DFT results

RbTlCu2H4 (space group F-43m) (on the lattice of RbKCu2H4) was studied in hybrid DFT (HSE06), where its computed smallest direct gap equals 2.383 eV.
LiLu₂NbO₆ (space group P2₁/c) was studied in r²SCAN+D3(BJ) (remark: doubtful), where its hole mass (harmonic mean over directions) equals 2.972 m_e.